Computed values

With r2SCAN+rVV10, we obtain for orthorhombic ZnLa₃N in #62 a CIE 1976 lightness of 80, a redness (a*) of -3, a CIELAB yellow-blue coordinate b* of 4 and a C*_ab of 5.
Calculations on Sr6Ag5 in Immm with DFT-r2SCAN yield a real dielectric function ε_1(633 nm) of -4.0 and an absorptive part ε_2 of the complex permittivity for 633 nm light of 6.3.
Calculations on triclinic V₂Ce₅O₁₂ in #1 with r2SCAN+U yield an average Bader charge of Ce of 2.28 e, an average Bader charge of V of 2.06 e and an average Bader charge of O of -1.29 e.
Calculations on orthorhombic C₁₂H₈N₄O in #43 with r2SCAN+rVV10 yield a m*_h,b of 9.2 m₀, a hole eff. mass (a direction) of 14 m₀ and an effective hole mass along the crystallographic c axis of 23 m₀.
Calculations on erbium dititanate pyrochlore with DFT-HSE06 (remark: 4f levels left out) yield a theoretical direct gap E_g^dir of 4.49 eV.
Calculations on Y4GaCSb in Cmcm with DFT-r2SCAN (remark: metallic, and in good metals electrons carry most of the heat) yield a K/μ of 1.56, a longitudinal sound velocity v_L of 5.07 km/s, a sound velocity v_T (shear mode) of 2.98 km/s, an average sound velocity of 3.30 km/s, a T_Debye of 336 K and a theoretical minimum κ_L of 0.72 W m-1 K-1.
Calculations on trigonal SnInKCl₆ in #149 with r2SCAN+rVV10 yield a mean Bader atomic volume of potassium of 21.9 Å³, a mean Bader atomic volume of indium of 13.6 Å³, a mean Bader atomic volume of tin of 22.8 Å³ and a mean Bader atomic volume of chlorine of 34.5 Å³.
With DFT-r2SCAN, we obtain for monoclinic W₅V₂ in #12 (remark: metallic, and in good metals electrons carry most of the heat) a K/μ of 2.38, a longitudinal sound velocity v_L of 5.26 km/s, a sound velocity v_T (shear mode) of 2.73 km/s, an average sound velocity of 3.05 km/s, a T_Debye of 368 K and a theoretical minimum κ_L of 0.98 W m-1 K-1.
Calculations on Zr2NS in P63/mmc with DFT-r2SCAN yield a bulk modulus K of 177 GPa.
With DFT-r2SCAN, we obtain for tetragonal AuPdRhNb in #119 an interband contribution to ε_2 at 3 eV of 29 and an interband contribution to ε_2 at 5 eV of 8.4.
Calculations on monoclinic BiIn₇Mg₄ in #12 with DFT-r2SCAN yield a PDOS(E_F) of indium 5s orbitals per eV per atom of In of 0.11, a PDOS(E_F) of indium 5p orbitals per eV per atom of In of 0.35, a PDOS(E_F) of bismuth 6s orbitals per eV per atom of Bi of 0.035 and a PDOS(E_F) of bismuth 6p orbitals per eV per atom of Bi of 0.42.
Calculations on CaMnRuAs2 in I-4m2 with DFT-r2SCAN yield an atomic volume of 18.6 Å3/atom.
With r2SCAN+rVV10, we obtain for MgRh2Bi4 in R-3m an average Bader charge of Mg of 1.54 e, an average Bader charge of Rh of -0.79 e and an average Bader charge of Bi of 0.01 e.
With r2SCAN+SOC, we obtain for Ba3La4O9 in R3 a hole-band spin splitting of 13 meV, a VB spin-splitting coefficient α of 0.13 eV Å and a spin splitting of the conduction band of 0.00 meV.
Calculations on NaLiSnF6 in P-31c with DFT-r2SCAN yield an electron eff. mass (ab plane) of 0.75 m₀ and a m_e*[001] of 0.80 m₀.
Calculations on Zn3Co2Fe12O24 in Imm2 with r2SCAN+U yield a hole effective density of states (Nv) at room temperature of 2.3e+20 per cm³, an E(VB) − E(VB−1) in the spin channel of the valence-band maximum of 0.00 eV and an energy separation between the spin-up and spin-down valence-band maxima of 0.19 eV.